First-principles data

| compound | symmetry | case | method | remark | result |
|---|---|---|---|---|---|
| Ir(111)-(2×2) with 0.25 ML of O in fcc sites | - | surface Ir atom (bonded to 9 Ir, and to Cl of the adsorbate; 1.2 Å below the adsorbate-free surface's top heavy atom; one of 2 alike) beside intact adsorbed SnCl4, areal coverage of 0.98 per square nanometer | r2SCAN on r2SCAN+rVV10 geometries | at best metastable, as a reacted form is lower | Bader charge of Ir (ground state) 0.10 e; Bader charge of Ir (with the core hole, counting its charge) -0.07 e |
| Ta4N5 | I4/m | Ir migration by the interstitial mechanism | DFT-r2SCAN | - | Bader charge of Ir (at the transition state) -0.16 e; magnetic moment of Ir (at the transition state) 0 μB; relaxation volume (at the transition state) 22.1 Å³; shortest Ir-N distance (at the transition state) 1.92 Å; shortest Ir-Ta distance (at the transition state) 2.43 Å |
| single interstitial Ir atom in a-CaMgSi2O6 | - | total charge 0, sample mean over the set of cells | DFT-r2SCAN | a learned potential made the glass | Bader charge of Ir (at the start of migration) -0.29 e; net spin moment (at the start of migration) 1 μB; distance from Ir to its nearest atom (at the start of migration) 1.93 Å; strain energy of the glass (at the start of migration) 4.41 eV |
| dimolybdenum carbide (Mo2C) | No. 60 | iridium diffusion by exchange with a vacancy, replacing molybdenum, paired with a molybdenum vacancy, with a < c < b | DFT-r2SCAN | - | Bader charge of Ir (in the lowest state) -0.23 e; magnetic moment of Ir (in the lowest state) 0 μB; relaxation volume (in the lowest state) -5.4 Å³; shortest Ir-C distance (in the lowest state) 2.06 Å |